DFT results

SevenNet-l3i5 (machine-learned potential) gives HfTe (Pnma) a highest zone-centre vibration of the computed cell of 178.7 cm⁻¹. GGA-PBEsol gives Cu2TlAlS4 (I-42m) (remark: doubtful) a lattice thermal conductivity along the c axis at 300 K of 5.230 W/(m K). r²SCAN gives NaBeAs (P6_3/mmc) a formation energy of -0.54 eV per atom. rVV10 predicts that 2H-WS2 (P63/mmc) (+2.25% shear strain between [0001] and [1-100]) has a lowest optical phonon at the zone centre (negative if imaginary) of 22.79 cm⁻¹. HISS predicts that TiRhCo2 (I4/mmm) (under an applied pressure of 4.5 GPa) (remark: without LO-TO splitting) has a highest zone-center phonon of 283 cm⁻¹. PET-OMat-S (machine-learned potential) predicts that MgNiO2 (Pmmm) has a volume of 9.5 Å³ per atom. HSE predicts that LaTe2 (Pmmn) has a theoretical band gap of 0.00 eV. SevenNet-l3i5 (machine-learned potential) predicts that AgCuF6 (R-3) (remark: doubtful: it relaxed to a cell whose proportions differ from the given one's by over 8%) has a volume of 15.2 Å³ per atom. r²SCAN predicts that CsPdBr3 (C2/m) has a static dielectric constant of 6.0. r²SCAN+rVV10 predicts that PtPO2F6 (Cmmm) has a formation energy of -1.40 eV per atom. r²SCAN predicts that ZrGeO4 (I4_1/amd) (-1% (001) biaxial strain) has a strain normal to the (001) plane of 0.697 %. AM05 predicts that LiCu2Si (Fm-3m) has a formation energy of -0.25 eV per atom. PET-OMAD-S (machine-learned potential) gives Li3YAs2 (P-3m1) a volume of 17.0 Å³ per atom. GGA-PBEsol predicts that Mg4SnZnO6 (P-3m1) has an electron effective mass of 0.73 electron masses. OFR2 gives YCoC2 (Amm2) a theoretical band gap of 0.00 eV. r²SCAN gives Sr2CdH6 (Fm-3m) a volume of 13.0 Å³ per atom.